Calculated properties

| Formula | Symmetry | Case | Functional | Remark | Result |
|---|---|---|---|---|---|
| Al3O3N with an amorphous structure | - | one N2 molecule, at one cell's bottleneck, in a ring of 6 Al and 6 O atoms, centred 0.77 Å from the nearest atom of the undisturbed glass, closest contact N to Al 1.92 Å | rev-vdW-DF2 on r2SCAN+rVV10 geometries | not checked against measurements; a learned potential made the glass; bonds of the glass change; for the intact gas, which may also react with the glass; a lower path may be missing | barrier to permeation (highest point of the easiest path through the glass, relative to the free gas) 4.61 eV; barrier to diffusion (highest point of the easiest path through the glass, relative to the lowest site) 3.44 eV |
| monoclinic zirconium(IV) oxide | - | vacancy on O's site, 3-coordinated O site, charge state 0, 1×10^20 defects per cm³, T = 300 K, RTA | r2SCAN + T-matrix and Boltzmann transport | this method missed its lab check; the change in the bonds probably reaches beyond the atoms calculated; the host's anharmonic force constants fit less well than usual; a lower structure may have been missed; this charge state may not be the stable one | phonon frequency (below which 50% of the heat is carried) 2.8 THz; phonon mean free path (below which 50% of the heat is carried) 23 nm |
| α-gallium mononitride | - | F_i-Al_Ga associate, charge 0, spin 1/2, about Cs symmetry, nucleus: Ga with 4 N at 1.94 to 1.95 Å, 1.94 Å from the atom with the most spin, mean of 2 alike | PBEsol on HSE06 geometries | this charge is never the stable one; the isotropic part lacks core polarization | isotropic ⁶⁹Ga hyperfine coupling a -54.4 MHz; axial ⁶⁹Ga hyperfine coupling b (A∥ = a + 2b) -0.80 MHz |
| Dy2O3 | Ia-3 | interstitial Au | HSE06 hybrid DFT | a lower state may be missing; the carriers may be the host's own; a further charge may be stable; this method missed its lab check | lowest stable charge -1 e |